DFT results

| Compound | Symmetry | System | Theory | Remark | Mean Fermi velocity [10⁵ m/s] |
|---|---|---|---|---|---|
| ZrAu2Al | Fm-3m, no. 225 | - | PBEsol | doubtful | 6.725 |
| WCo2Ni | P4/mmm | +2.4% uniaxial strain along [001], other dimensions held | BLYP | - | 2.373 |
| Cu3Au-type PtCu3 | - | uniaxial strain ∥ [110]: -3% | PBEsol | doubtful | 5.201 |
| Sr2CoGe | R3m, no. 160 | uniaxial strain ∥ [0001]: +1% | HSE06 | doubtful | 3.759 |
| CuSbTe2 | Cmmm, no. 65 | - | AM05 | doubtful | 7.334 |
| Au2CuAs | P4/mmm, no. 123 | - | PBEsol | doubtful | 7.977 |
| hcp Sn | P63/mmc | - | PBEsol | doubtful | 12.50 |
| Sr2PtCd | R3m, no. 160 | - | optB86b-vdW | doubtful | 4.491 |